Calculated properties

A neutral Li_i center in Ba3 Mn2 O9 W1 (#164) (30-atom cell) was studied in hybrid DFT (HSE06), where its theoretical HOMO-LUMO energy gap ΔEHL equals 0.000 eV, its total magnetic moment per cell equals 17 μ_B and its largest local spin magnetic moment μ_spin equals 4.167 μ_B.

A Te_Se center (site 3 of 7) in S1 Se7 Sn3 Ti1 (#6) (1 in 14) was studied in N12, where its theoretical HOMO-LUMO energy gap ΔEHL equals 0.000 eV.